DFT results

HfCp(NMe2)3 adsorbed on bare bixbyite Y2O3(111), coverage 0.52 per nm², intact by r2SCAN+rVV10 -> shortest bond from adsorbate C to surface Y 3.05 Å, shortest bond from adsorbate N to surface Y 2.49 Å, shortest bond from adsorbate Hf to surface O 2.03 Å, largest change in Hf-N bond length on adsorption 0.278 Å, largest change in Hf-C bond length on adsorption -0.043 Å, largest change in C-N bond length on adsorption -0.025 Å